compound, space group, system, method, result
Ba₃HgNb₂O₉(10-12), #164, -, DFT-r2SCAN, surface formation energy 0.78 J/m²
orthorhombic inverse perovskite Ca₃GeO, #62, interstitial H atom (Hᵢ), "the study of a defect (r2SCAN, against HSE06's band edges)", ΔEf of the defect at midgap under optimal growth conditions for its formation 1.25 eV